Computed values

| crystal | space group | case | functional | remark | Sc 2p ΔBE (initial state, defective minus perfect crystal, 2-atom average at 2.2 Å from the defect center) [eV] | Sc 2p ΔBE (initial state, defective minus perfect crystal, 2-atom average at 2.3 Å from the defect center) [eV] |
|---|---|---|---|---|---|---|
| cubic Sc2O3 | Ia-3 | F on O's site, charge +1 | DFT (r2SCAN) | such values missed their lab check, which had only other elements | 0.38 | 0.42 |